Computed values

ordered Ga0.25Al0.75As [I-42m], neutral Al vacancy (site 2 of 2), supercell size: 32 atoms / MS2 (remark: doubtful) / theoretical largest eigenvalue gap in the neighborhood of the Fermi level: 1.304 eV [observed: undoped Ga0.25Al0.75As (alloy, F-43m): band gap = 2.0 eV (300 K, indirect, Schottky barrier photoresponse)]
CaNiRuGe2 [I-4m2], Cu substituting for Ru, 1 in 5 / PBEsol / average DOS within approximately ±0.4 eV of the Fermi level: 0.492 states/eV per atom
palladium telluride (Pd5Te) [C2/m] / vdW-DF3-opt2 / ΔE_f: -0.16 eV atom⁻¹
chromium titanium zirconium nitride (CrTi2ZrN4) [P4/mmm], neutral Ti on the Zr site, supercell size: 32 atoms / HSE12s (remark: doubtful) / net magnetic moment of the simulation cell (spin only): 9.124 Bohr magnetons